Computed values

an adatom of Mo on the S face on free-standing monolayer MoSSe (Janus 2H)
functional: rev-vdW-DF2
remark: the same atoms are lower as another defect; not checked against measurements
binding energy of the free neutral atom to the sheet (positive if bound): 1.90 eV

gas-phase ion-pair formation e⁻ + EtCHO → CH2CHO⁻ + CH3⁺ + e⁻, parent molecule: propanal
functional: CCSD(T)//ωB97X-D3(BJ)
remark: not checked against measurements
thermochemical reaction threshold ΔE(0 K): 11.54 eV

a-In–Ga–Zn–O with cation ratio In:Ga:Zn = 4:2:3, In atom (bonded to 5 O; 3.95 Å from the defect) at interstitial H (charge -1; as H on metal; nearest metals In at 1.7 Å, In at 2.4 Å, In at 3.1 Å, Zn at 3.3 Å and Zn at 3.6 Å)
functional: r2SCAN
remark: not checked against measurements; a learned potential made the glass; usually not the lowest form at this charge; without the cell's charged background, about 0.2 eV higher per unit of positive charge; with the core hole its sign may differ
initial-state In 1s core-level binding energy shift relative to the In average in the defect-free film: 0.21 eV
ΔE$_{B}$(In 1s, initial state) with respect to the same site in the defect-free cell: -0.04 eV

[Ru(NH$_{3}$)$_{2}$(H$_{2}$O)$_{4}$]3+ in water, octahedral, S = 1/2
functional: B3LYP-D4/C-PCM with 12 explicit outer waters
average bond distance between ruthenium and ammine nitrogen: 2.080 Å
mean ruthenium–oxygen distance for inner-sphere water ligands: 2.071 Å
total number of HBs donated to the outer solvating waters: 12
count of accepted hydrogen bonds from outer-sphere water: 1

gaseous GeOI, name: iodooxogermanium
functional: PBE0-D3(BJ)//ωB97X-D3(BJ)
remark: not checked against measurements; probably a little low, as the bonds to iodine come out too short
vertical electron affinity: 2.94 eV
vertical detachment energy of the anion: 3.57 eV

α-cristobalite SiO$_{2}$(101) surface with 4.9 single silanol groups per nm², Cl atom (in Cl3H2HfO2Y; bonded to Hf; accepting an H bond from O; one of 3 alike) of the adsorbed product of the step Y-O-H* + HfCl4 → Y-O-HfCl3* + HCl (earlier: YCp3 binds at O-H and loses Cp as CpH, then H2O replaces the grafted group's Cp with OH, releasing CpH (twice)), surface concentration Γ = 0.61 nm⁻²
functional: PBEsol ΔSCF on r²SCAN+rVV10 geometries
remark: not checked against measurements; one OH had gained or lost an atom beforehand, which the equation doesn't show; the product may have lower forms
Cl 2p3/2 binding energy shift relative to Cl bonded to Hf in gas-phase HfCl$_{4}$: -0.77 eV

a-In–Ga–Zn–O with cation ratio In:Ga:Zn = 5:1:3, O atom (neighbours Ga at 1.89 Å (which has 4 O), Zn at 2.02 Å (4 O), In at 2.24 Å (6 O), In at 2.35 Å (5 O); 3.54 Å from the defect) at an O vacancy holding one H (charge +1; as H on metal; the missing O was bonded to 3 In and 1 Zn; nearest metals Zn at 1.6 Å, In at 2.1 Å, In at 2.6 Å, Zn at 3.0 Å and In at 3.0 Å)
functional: r2SCAN
remark: not checked against measurements; a learned potential made the glass; without the cell's charged background, about 0.2 eV higher per unit of positive charge; with the core hole its sign may differ
initial-state O 1s core-level binding energy shift relative to the O average in the defect-free film: 0.09 eV
ΔE$_{B}$(O 1s, initial state) with respect to the same site in the defect-free cell: 0.73 eV

polar orthorhombic (Pca21) ZrO2 with Y on 6.25% of the cation sites, Ti on 3.12% of the cation sites and compensating vacancies on 1.56% of the O sites, stress-free, one quasi-random Zr29Y2TiO63 cell, single domain, axis 1 the long one and 3 along the polarization as counted from fluorite
functional: LDA
remark: not checked against measurements; uncertain, as one strain is very soft; functionals disagree widely
piezoelectric modulus d$_{33}$: -3.1 pm/V

a-In–Ga–Zn–O with cation ratio In:Ga:Zn = 3:1:2, O atom (bonded to 2 In and 2 Zn; to 3 In and 1 Zn without the defect; 2.02 Å from the defect) at an O vacancy (charge +2; the missing O was bonded to 2 In and 2 Zn; nearest metals Zn at 2.1 Å, In at 2.4 Å, In at 2.5 Å, Zn at 2.5 Å and In at 3.2 Å)
functional: HSE06 on r²SCAN geometries
remark: such values missed their lab check; a learned potential made the glass
oxygen-17 quadrupolar coupling C_Q: 2.23 MHz

V_O near the a-Al$_{2}$O$_{3}$/a-In$_{3}$GaZn$_{2}$O$_{8}$ interface, 1.3 Å into the amorphous Al2O3 from interface 1, total charge +1, reaction: H in the O vacancy → the vacancy + H on a nearby anion
functional: r²SCAN + transition-state theory with a kT/h prefactor
remark: one path at one site in one model; an end point may not be fully relaxed; the reactants have a lower arrangement; not checked against measurements
base-10 logarithm of the zero-point-corrected forward rate in s⁻¹ at 125 °C: -4.0
base-10 logarithm of the zero-point-corrected forward rate in s⁻¹ at 400 °C: 3.2

clean Mo(110), MoCl5 adsorbed on a full inhibitor layer of butyl(dimethylamino)dimethylsilane (bound by SiMe2(nBu)(NMe2) → SiC8H20N* + ½ H2; 2.0 per nm²), lateral cell area: 1.54 nm²
functional: transition-state theory on r²SCAN+rVV10
remark: not checked against measurements; the adsorbed precursor is ionized, so this holds only at about one per cell; with estimated vibrations
Arrhenius activation energy for molecular desorption (400 °C): 2.43 eV
log10(ν$_{des}$ / s⁻¹) for desorption of the intact molecule at 400 °C: 16.8
base-10 logarithm of the rate constant for desorption of the intact molecule in s⁻¹ at 250 °C: -6.6
base-10 logarithm of the rate constant for desorption of the intact molecule in s⁻¹ at 400 °C: -1.4
base-10 logarithm of the rate constant for desorption of the intact molecule in s⁻¹ at 550 °C: 1.9

α-alumina, Y$_{Al}$ center, charge +1, spin 1/2, about C1 symmetry, nucleus: O with 4 Al at 1.87 to 2.01 Å, 2.49 Å from the atom with the most spin
functional: HSE06
remark: the sign means little, as η is near 1
¹⁷O quadrupole coupling constant: 1.17 MHz
EFG asymmetry (V$_{xx}$ − V$_{yy}$)/V$_{zz}$: 0.92

the reaction SiCl2(CH3)2* → SiCl2CH3* + CH3* on W(110)
functional: harmonic transition-state theory on optB88-vdW//rev-vdW-DF2
remark: the same calculation in rev-vdW-DF2 missed its lab check on barriers; a lower path, on which other bonds change too, may exist
log10(k$_{1}$/s⁻¹), forward step, T = 200 °C: 2.2
log10(k$_{1}$/s⁻¹), forward step, T = 300 °C: 3.8
log10(k$_{1}$/s⁻¹), forward step, T = 400 °C: 5.0
log10 of the reverse reaction rate per site in s⁻¹ at unit coverages and 300 °C: -8.1
log10 of the probability of reaction per surface impingement from the gas at 300 °C: -6.4

bare W(110) versus amorphous SiO2 with 4.1 OH per nm², initial uptake of bis(cyclopentadienyl)dimethylhafnium after the inhibitor acetylacetone (enol) (100 Pa; a layer with a one-molecule gap in each cell wherever it stays), precursor at 10 Pa
functional: transition-state theory on r²SCAN+rVV10 (no better than guessing on published processes)
remark: this method missed its lab check on sticking probabilities; first steps on ideal surfaces, not a film's selectivity; one patch of a glass that a learned potential made; the slab has a lower form; this approach missed its lab check on selectivity; uptake on W(110) is rough
base-10 logarithm of the uptake rate on W(110) relative to SiO$_{2}$ at 150 °C: 0.0

layer of adsorbed N atoms on Ni/Si-terminated NiSi(010) (lattice parameters b < a < c), simulation cell of 1.16 nm² in the surface plane
functional: rev-vdW-DF2
work function at a coverage of 6.9 per nm²: 4.92 eV
average Bader charge per adsorbate at a coverage of 6.9 nm⁻²: -1.95 e

N-for-O substitution in amorphous In-Ga oxide with 1 In to every 5 Ga, O site, originally CN = 3 with r(O–Ga) = 1.83, 1.85 Å and r(O–In) = 2.13 Å
functional: r2SCAN
remark: a learned potential made the glass; not checked against measurements, and a related check on crystals missed; a single hole may be bound too weakly; one site in one model
correlation energy U: 0.82 eV

breaking of the Si–O bond by an aqueous OH⁻ ion in a Si(NHSiH$_{3}$)(OSiH$_{3}$)(OH)-OSiH$_{3}$ cluster representing silicon oxynitride, 3 added explicit waters, c(etchant) = 1 mol/L, along the associative path
functional: r²SCAN-D4/SMD//B3LYP-D4
remark: this method missed its lab check
Gibbs energy of activation at 25 °C taken as the largest increase from the reactants or any preceding minimum: 46.2 kJ/mol
log10 of the pseudo-first-order Eyring rate constant per bond in s⁻¹ at 25 °C and 1 mol/L etchant: 4.7

Ge (Fd-3m) with Bi on 3.12% of the Ge sites (1.4×10²¹ cm⁻³), periodic array of neutral dopants, at the undoped r2SCAN lattice, no spin-orbit coupling, conduction band edge taken at L
functional: r2SCAN
remark: not checked against measurements
band velocity at E$_{F}$ normalised to the undoped value after correction for band folding by the dopant array: 1.01
unfolded spectral weight at the Fermi level: 85 %
site-projected band weight on Bi (Fermi surface): 8.3 %
projection of the pristine host band onto the atom the dopant replaces, at the Fermi surface: 3.1 %

one Sn atom on suspended single-layer 1H-MoTe$_{2}$ with two vertically aligned Te vacancies, one per face, at the highest point of the minimum-energy path through the sheet
functional: r²SCAN+rVV10
normal distance to the central plane of the 2D layer: 1.88 Å
Bader effective charge of Sn, positive for electron loss: 0.07 e
Sn magnetic moment (Hirshfeld): 0.58 Bohr magnetons
total magnetic moment: 2 Bohr magnetons
closest Sn–Mo distance: 2.71 Å
ΔE$_{def}$(sheet): 1.49 eV

a-InGaZnO$_{4}$, In atom (neighbours O at 2.13, 2.17, 2.19, 2.20 and 2.26 Å; H at 1.97 Å; nearest metal Zn at 3.14 Å; 1.97 Å from the defect) at an O vacancy holding one H (charge +1; as H on metal; the missing O was bonded to 3 In and 1 Ga; nearest metals In at 2.1 Å, In at 2.2 Å, Ga at 2.3 Å, In at 2.3 Å and Ga at 3.3 Å)
functional: HSE06 on r²SCAN geometries
remark: such values missed their lab check, which had only other elements; a learned potential made the glass
¹¹⁵In NMR quadrupolar coupling parameter C_Q: -115 MHz
electric-field-gradient (EFG) asymmetry η: 0.18

diamond-cubic Ge in Fd-3m, C on Ge's site next to a vacancy of Ge, net spin 0 μB at charge 0 and 1 μB at charge -1
functional: HSE06
remark: the spin is unsure; may be a broken-symmetry spin state; such energies were too low in their lab check
classical (Franck-Condon) emission energy for radiative electron capture at charge 0: 0.49 eV
vertical optical ionization energy, hole to the valence band, initial charge state 0: 0.30 eV

monoclinic hafnium oxide in P2$_{1}$/c, Hf$_{i}$ center, charge 0, atom: Hf with 6 O at 2.11 to 2.73 Å and 3 Hf at 2.58 to 2.85 Å, part of the defect
functional: r²SCAN ΔSCF
remark: such values missed their lab check, which had only other elements; the frozen core may make Hf's shifts 10 to 20% too large
change in hafnium 4f binding energy from its perfect-crystal value: -3.20 eV
Hf 4f BE shift due to initial-state effects, relative to the perfect lattice: -2.21 eV
final-state term of the Hf 4f CLS (referenced to the defect-free bulk): -0.99 eV

the reaction TiCl4* + Al* → TiCl3* + AlCl* on Al-terminated γ-TiAl(110)
functional: optB88-vdW//rev-vdW-DF2
remark: the same calculation in rev-vdW-DF2 missed its lab check; the saddle is only one stage's, and another may be higher; DFT didn't follow the whole path
E$_{TS}$ − E$_{IS}$, with the reactants adsorbed separately as the initial state: 0.19 eV

gaseous Co(OAc)2, name: bis(acetato)cobalt
functional: PBE0-D3(BJ)//ωB97X-D3(BJ)
remark: not checked against measurements
IP_vert: 9.34 eV
adiabatic ionization energy: 8.54 eV
vertical electron affinity: 0.19 eV
adiabatic electron affinity (anion optimises to a rearranged structure): 0.99 eV
vertical detachment energy of the rearranged anion: 2.19 eV

interstitial hydrogen in amorphous indium zinc oxide (In:Zn = 1:1), average of all samples
functional: HSE06 (relaxed in HSE06) + transition-state theory with r²SCAN prefactors
remark: a learned potential made the glass; the activation energy is too high, to judge by measurements
trap-limited defect diffusivity at 100 °C as log10(D in cm²/s), E$_{F}$ at the CBM, trapping in charge state -1: -17.4
trap-limited defect diffusivity at 200 °C as log10(D in cm²/s), E$_{F}$ at the CBM, trapping in charge state -1: -14.1
trap-limited defect diffusivity at 300 °C as log10(D in cm²/s), E$_{F}$ at the CBM, trapping in charge state -1: -11.9
trap-limited defect diffusivity at 400 °C as log10(D in cm²/s), E$_{F}$ at the CBM, trapping in charge state -1: -10.4

clean TiN(100) surface, full inhibitor layer of butyltrihydroxysilane (bound by Si(nBu)(OH)3 → SiC4H11O3* + ½ H2), supercell area 1.78 nm², surface density 5.6 molecules per nm²
functional: r²SCAN+rVV10
remark: its electronic state is in doubt
diameter of the largest hole left once the weakest-bound molecule is removed: 1.0 Å
θ$_{vdW}$: 1
largest pinhole diameter: 0.0 Å
average elevation of the molecules' outermost atoms above the surface: 8.9 Å

amorphous Mo54Si36C10, melt-quenched
functional: PBEsol
remark: a learned potential made the glass
ρ: 7.66 g/cm³

zinc-blende gallium arsenide, V$_{Ga}$ center, lowest-energy configuration for each charge state
functional: HSE06
ε(-1/-2) − E$_{VBM}$ at ΔV/V = -1.5% (hydrostatic): 0.485 eV
ε(-1/-2) − E$_{VBM}$ at ΔV/V = +1.5% (hydrostatic): 0.504 eV
E$_{v}$-referenced -1/-2 charge-state transition energy at +2% biaxial strain in the (001) plane, most favourable orientation: 0.413 eV
ε(-1/-2) − E$_{VBM}$ for the lowest-energy orientation under [110] uniaxial stress at -1% strain: 0.416 eV
ε(-1/-2) − E$_{VBM}$ for the lowest-energy orientation under [110] uniaxial stress at +1% strain: 0.482 eV

CHCHCHCHCCH adsorbate on PtSi(011) with Si termination, indexed with axes b < a < c
functional: rev-vdW-DF2
remark: this method missed its lab check
ΔE$_{f}$ [CH$_{4}$(g)/H$_{2}$(g) reference]: 6.67 eV

the gas-phase reaction Ir(MeCp)(chd) + H2O → Ir(OH)(chd) + MeCpH, chd: 1,3-cyclohexadiene
functional: ωB97M-V//PBE0-D3(BJ)
remark: not checked against measurements
reaction enthalpy at 298 K: 195.0 kJ/mol
Gibbs free energy change of the reaction at 298 K and 1 bar: 182 kJ/mol
Gibbs free energy change of the reaction at 500 K and 1 bar: 172 kJ/mol
Gibbs free energy change of the reaction at 700 K and 1 bar: 163 kJ/mol

the reaction Mo(NH2)Cl2* + H* → Mo(NH2)Cl* + HCl* on Mo/N-terminated β-Mo2N(001)
functional: rev-vdW-DF2
remark: this method puts whole depositions too far uphill; the program warned about an electronic state
reaction energy relative to isolated adsorbed species, without coadsorbate interactions: 1.78 eV

aqueous cleavage of the Si-O bond of SiF3-OH by OH⁻, with 3 extra explicit water molecules and 1 M etchant, via an associative route other than the lowest route identified
functional: r²SCAN-D4/SMD//B3LYP-D4
remark: this method missed its lab check
Gibbs energy of activation at 25 °C taken as the largest increase from the reactants or any preceding minimum: 55.1 kJ/mol